According to r2SCAN meta-GGA, Ge2HfTiO6 (P4/mmm) has a me* of 0.28 m_e.
At the r2SCAN meta-GGA level, In3PSb2 (P3m1) (on the lattice of In3AsSb2) shows a density of states N(E) averaged over approximately EF ± 0.2 eV of 0.034 states/eV per atom.
According to DFT (PBEsol), low-cristobalite GaPO4 (uniaxial [010] strain of +1.6%, laterally clamped) has a strain energy Es of 0.434 meV per atom and an axial stress under uniaxial loading (tensile positive) of 0.579 GPa.
According to GFN1-xTB (tight binding), AlIn5N6 (P31m) has a volume per atom of 16.5 Å³/atom.